Crystal & Symmetry & Functional & Remark & ΔE_mix vs. C2/m Pb5SeTe4 and C2/m Sn5SeTe4 [meV per atom] \\
\hline
SnPb4SeTe4 & C2/m & HSE06 hybrid DFT & - & -0.688 \\
Sn4PbSeTe4 & Cm & optB88-vdW & doubtful: it includes the strain energy of another functional's geometry & 2.230 \\